First-principles data

[HSE06 hybrid DFT] ordered Nb₀.₅Ta₀.₅B in Pmc2₁, #26: formation enthalpy = -0.9 eV atom⁻¹
[r²SCAN+SOC] intermetallic Hf₅Cd in P4/mmm, #123: formation enthalpy = 0.0 eV atom⁻¹
[SCAN] ordered PdIn₀.₅Al₀.₅ in Fm3̄m, #225: formation enthalpy = -0.7 eV atom⁻¹
[OFR2] intermetallic Mg₃Pd₂AuGa₃ in P6̄2m, #189 (remark: doubtful: it includes the strain energy of another functional's geometry): formation enthalpy = -0.5 eV atom⁻¹
[TM] Rb5NaS2Te in P4/mmm: formation enthalpy = -1.0 eV atom⁻¹
[SCAN+rVV10] In₃B₂P₄Sb in R3m, #160 (remark: doubtful: it includes the strain energy of another functional's geometry): formation enthalpy = 0.1 eV atom⁻¹
[HSE06 hybrid DFT] CaNi2P2 in I4/mmm: formation enthalpy = -0.9 eV atom⁻¹
[PET-OMAD-S (machine-learned potential)] Ti3NbC2N2 in P4mm: formation enthalpy = -1.4 eV atom⁻¹
[HSE06 hybrid DFT] Mg2Hg4Se3S3 in P1: formation enthalpy = -0.7 eV atom⁻¹
[DFT (PBEsol)] cesium lithium mercury telluride CsLiHgTe₂ in Cmme, #67: formation enthalpy = -0.7 eV atom⁻¹
[optB88-vdW] LiHg₂TlSe₂S₂ in C2, #5: formation enthalpy = -0.4 eV atom⁻¹
[DFT-LDA] CaOF in C2/m, #12 (remark: doubtful: it includes the strain energy of another functional's geometry): formation enthalpy = -3.3 eV atom⁻¹
[PET-MAD-S 1.6 (machine-learned potential)] Ga₂AlB₃N₂Sb₄ in Cm, #8: formation enthalpy = 0.1 eV atom⁻¹
[DFT (PBEsol)] lanthanum platinum oxide LaPtO₄ in P1̄, #2: formation enthalpy = -1.6 eV atom⁻¹
[PET-OMat-S+D3(BJ) (machine-learned potential)] MgCdSi₂P₄ in I4̄, #82: formation enthalpy = -0.3 eV atom⁻¹
[SevenNet-l3i5 (machine-learned potential)] VRh2Ni in P4/mmm: formation enthalpy = -0.3 eV atom⁻¹
[LAK] intermetallic Ti₃Ru₄Al in Pmmm, #47 (remark: doubtful: it includes the strain energy of another functional's geometry): formation enthalpy = -0.9 eV atom⁻¹
[PBEsol+D3(BJ)] Ca₂Cu₄Te₃Se in Cm, #8 (remark: doubtful: it includes the strain energy of another functional's geometry): formation enthalpy = -0.6 eV atom⁻¹
[SCAN] SrAuO2 in P4/mmm: formation enthalpy = -1.7 eV atom⁻¹
[DFT-LDA] Ag₂CdSiS₂Se₂ in Fmm2, #42 (remark: doubtful: it includes the strain energy of another functional's geometry): formation enthalpy = -0.4 eV atom⁻¹
[HSE06 hybrid DFT] Cd2PbS2Se in P1: formation enthalpy = -0.6 eV atom⁻¹
[r2SCAN meta-GGA] potassium niobium oxide K₃NbO₄ in I4/mmm, #139: formation enthalpy = -2.0 eV atom⁻¹
[r2SCAN meta-GGA] Nb₄Rh₄Ga₂BiSb in I4̄, #82: formation enthalpy = -0.5 eV atom⁻¹
[HSE06 hybrid DFT] Fe5Ge in P-3m1: formation enthalpy = -0.1 eV atom⁻¹